Computed values

Q: What does LDA give for a sheet of Hf2Zr2S5Te3 (Pm) (3 layers) (remark: doubtful)?
A: The work function φ is 5.33 eV.

Task: estimate the rVV10 result for Te substituting for Br in ZrSe2Br2 (C2/m) (1 in 12).
Answer: total spin moment m<sub>s</sub> of the cell 1 Bohr magnetons and maximum local spin moment 0.418 Bohr magnetons